First-principles data

With PET-OMat-S (machine-learned potential), we obtain for the (001) face of monoclinic Al2NiCo (space group P21, monoclinic) (13.7 Å thick film) an E_surf of 2.45 J/m².
Calculations on the (110) surface of B2 PdAl (space group Pm-3m) (6.5 Å film) with LDA (VWN) (remark: doubtful: it includes the strain energy of another functional's geometry) yield an E_surf of 1.53 J/m².
Calculations on the (11-20) surface of SnGeSeTe (space group R3m) (6.3 Å film) with PET-MAD-S 1.6 (machine-learned potential) yield an E_surf of 0.42 J/m².
Calculations on the (100) face of triclinic BiPdSb (space group P-1, triclinic) (8.0 Å thick film) with PET-OMat-S (machine-learned potential) yield an E_surf of 0.50 J/m².
Measurements on the (110) surface of GaAs (F-43m) find a surface energy of 0.76 J/m² ((110) face, fracture surface energy). Calculations on the (110) face of zinc-blende gallium arsenide (space group F-43m, cubic) (8.1 Å thick film) with PET-OMAD-S (machine-learned potential) yield an E_surf of 0.64 J/m².
With PET-MAD-S 1.6 (machine-learned potential), we obtain for the (11-20) face of trigonal AlInN2 (space group P3m1, trigonal) (6.6 Å thick film) an E_surf of 1.57 J/m².
With PBE+D3(BJ), we obtain for the (110) face of tetragonal silicon disulfide (6.0 Å thick film) (remark: doubtful: it includes the strain energy of another functional's geometry) an E_surf of 0.75 J/m².
Calculations on the (100) surface of Cu3Se2 (space group P-421m) (9.6 Å film) with optB88-vdW (remark: doubtful: it includes the strain energy of another functional's geometry) yield an E_surf of 1.09 J/m².
With PW91, we obtain for the (100) face of tetragonal Ag3Mg (space group I4/mmm, tetragonal) (10.2 Å thick film) (remark: doubtful: it includes the strain energy of another functional's geometry) an E_surf of 0.90 J/m².
With PW91, we obtain for the (100) surface of Sr2HfRuO6 (space group I4/m) (8.4 Å film) (remark: doubtful: it includes the strain energy of another functional's geometry) an E_surf of 1.32 J/m².
Experiment gives the (110) surface of ZnSe (F-43m) a surface energy of 0.6 J/m² ((110) face, fracture energy, fracture experiments). Calculations on the (110) face of zinc-blende ZnSe (15.9 Å thick film) with r2SCAN+D3(BJ) (remark: doubtful: it includes the strain energy of another functional's geometry) yield an E_surf of 0.57 J/m².
With GGA-PBE, we obtain for the (0001) face of ilmenite magnesium metastannate (18.8 Å thick film) (remark: doubtful: it includes the strain energy of another functional's geometry) an E_surf of 0.86 J/m².
Calculations on the (11-20) face of hexagonal TiZrGe2 (space group P-6m2, hexagonal) (7.9 Å thick film) with GGA-PBEsol (remark: doubtful: it includes the strain energy of another functional's geometry) yield an E_surf of 1.94 J/m².
With GGA-PBEsol, we obtain for the (100) face of orthorhombic Cd5S4Se (space group Imm2, orthorhombic) (8.3 Å thick film) an E_surf of 0.40 J/m².
With MACE-MPA-0 (machine-learned potential), we obtain for the (11-20) surface of LiCuSn2 (space group P-3m1) (6.4 Å film) an E_surf of 0.57 J/m².
With optB88-vdW, we obtain for the (11-20) face of rhombohedral TaSiC2 (space group R3m, rhombohedral) (4.8 Å thick film) (remark: doubtful: it includes the strain energy of another functional's geometry) an E_surf of 2.16 J/m².